Calculations on a sheet of TeAsCl in P6_3mc, No. 186 (2-layer) with mBEEF yield a calculated minimum direct band gap of 0.736 eV.